{"formula": "MgPt2In", "sg": "#139", "case": "(001) biaxial strain, ε = +3%", "xc": "r2SCAN-L", "near-Fermi-level density of states (DOS, window half-width ≈ 0.2 eV) [states/eV per atom]": 0.470, "mean carrier speed at the Fermi energy [10⁵ m/s]": 6.769, "E_strain [meV atom⁻¹]": 9.208, "mean in-plane normal stress in the tension-positive convention [GPa]": 1.880}